Computed values

Crystal  Theory  Remark  ΔZPE (transition state minus adsorbed state) for passage through the sheet [eV]
system of one Se atom and a single unsupported 1H-WS2 sheet without defects  r2SCAN+rVV10  bonds of the sheet break open; new bonds form within the sheet; the atom probably desorbs more easily than it passes  0.01
one hydrogen atom on free-standing monolayer hexagonal BN with a four-atom pore made by removing one B and its three neighbours  r2SCAN+rVV10  bonds of the sheet break open; only between two bound sites, not for getting free; leaving the opening costs more  -0.06